DFT results

AgFeNiAl [F-43m], on the lattice of RuFeNiAl / DFT-PBE / calculated band gap: 0.00 eV
monoclinic Zn5S3Se2 [Cm] / DFT-PBEsol / calculated band gap: 1.62 eV
hafnium diselenide, atomically thin sheet / DFT-HSE06 / calculated band gap: 1.18 eV
rhombohedral Mn2Co4InAl [R-3m] / DFT (LDA) / calculated band gap: 0.00 eV
CuYS2 [I-42d] / rSCAN / calculated band gap: 1.56 eV
2H-aluminum phosphide, at the lattice parameters of GaP / GW (G0W0 from PBE) / calculated band gap: 2.81 eV; vs experiment: unstrained AlP (zincblende, F-43m): band gap 2.49 eV (0 K, indirect)
monoclinic InGaSeTe [Cm], -1.5% biaxial strain parallel to (100) / HSE06@PBE / calculated band gap: 0.99 eV
h-boron nitride [P6_3/mmc], ε_[1-100] = +3%, uniaxial / DFT-HSE06 / calculated band gap: 4.67 eV; vs experiment: unstrained BN (hexagonal, P63/mmc): band gap 6.0 eV
trigonal Cs4Au6S5 [P31m], at p = 2 GPa / DFT-PBE / calculated band gap: 2.23 eV
MnFe7 [P2/m] / WC / calculated band gap: 0.00 eV
orthorhombic Si2GeO6 [C222] / PBE0@PBE / calculated band gap: 7.34 eV
BaSrPt2O6 [P-6m2], at 5 GPa / DFT-r2SCAN / calculated band gap: 2.02 eV